Sc5Co4Ni [P4/mmm], +1.6% [100] uniaxial strain / HSE06 / calculated Eg: 0.00 eV
Y2Mn3NiGe4 [C222] / PBEsol / V/N: 16.0 Å^3/atom
LaRh2B2O [I4/mmm], +1.5% shear, axes [110] and [001] / PBEsol (remark: without LO-TO splitting) / highest Γ-point phonon frequency: 666 1/cm
LuY4 [I4/m], in the LaY4 lattice / HSE06 / calculated Eg: 0.00 eV